compound & method & internuclear separation of the reacting B–Cl bond in the first reactant [Å] & Mayer's bond order for the reacting boron-chlorine bond in the first-listed reactant & Hirshfeld partial charge on the B atom of the first reactant [e] & R_Al–C (reacting bond in reactant 2) [Å] & BO_Mayer(Al–C) of the reacting bond in reactant 2 & Hirshfeld charge on Al in the second reactant [e] \\
\hline
gas-phase ligand exchange between BCl$_{3}$ and Al(CH$_{3}$)$_{3}$ to form BCl$_{2}$CH$_{3}$ and Al(CH$_{3}$)$_{2}$Cl & ωB97X-D3(BJ) & 1.74 & 1.33 & 0.16 & 1.96 & 1.05 & 0.59 \\